Simulation summary

At the r²SCAN+U level, the (01-2) face of La5Mo2O12 [C2] shows an adsorption energy of H on an anion of -0.66 eV.

At the r²SCAN+U level, the (201) face of AlO8Ti3 [P-1] (on: anion) shows an adsorption energy of H on an anion of -3.00 eV.

At the r²SCAN+U level, the (120) face of Ca8Cr7NbO32 [I222] (on: anion) shows an adsorption energy of H on an anion of -2.91 eV.

At the r²SCAN+U level, the (42-1) surface of Y2MoO6 [C2/c] (on: anion) shows an adsorption energy of H on an anion of -1.25 eV.

According to r²SCAN+U, the (001) face of O6Si2V [P-1] (on: anion) has an adsorption energy of H on an anion of -0.34 eV.

According to r²SCAN+U, the (210) surface of BaV10O15 [Cmce] has an adsorption energy of H on an anion of -0.06 eV.

At the r2SCAN level, the (001) face of MoO3 [P2_12_12_1] (on: anion) shows an adsorption energy of H on an anion of -0.66 eV.

According to r²SCAN+U, the (101) face of Mg2O5V [Pnnm] (on: anion) has an adsorption energy of H on an anion of -2.83 eV.

At the r²SCAN+U level, the (011) face of HfO5V [P2/c] (on: anion) shows an adsorption energy of H on an anion of -2.80 eV.

According to r²SCAN+U, the (210) face of MgNi2O4 [Pmma] (on: anion) has an adsorption energy of H on an anion of -2.03 eV.

At the r²SCAN+U level, the (111) face of O5V2 [P4_2/mbc] (on: anion) shows an adsorption energy of H on an anion of -1.17 eV.

According to r2SCAN, the (101) face of Ce2Ge4O16PbTh [C222] (on: anion) has an adsorption energy of H on an anion of -1.93 eV.

At the r2SCAN level, the (001) face of Han purple (BaCuO6Si2) [I4/mmm] (on: anion) shows an adsorption energy of H on an anion of -0.04 eV.

According to r2SCAN, the (110) face of MnNaO6Si2 clinopyroxene (on: anion) has an adsorption energy of H on an anion of -0.82 eV.

At the r2SCAN level, the (100) face of O19PbTa7 [C2] (on: anion) shows an adsorption energy of H on an anion of -2.63 eV.

According to r²SCAN+U, the (100) surface of CrTi2O5 [P-1] has an adsorption energy of H on an anion of 0.06 eV.